Calculations on alpha-CoSn3 with LDA yield a ΔEf of -0.1 eV/atom.

Calculations on Y2NiS (No. 63) with r2SCAN yield a ΔEf of -1.3 eV/atom.

With r²SCAN+rVV10, we obtain for Ag2TeBr6 (No. 148) a ΔEf of -0.4 eV/atom.

With r²SCAN+rVV10, we obtain for La3PbN (No. 221) a ΔEf of -1.1 eV/atom.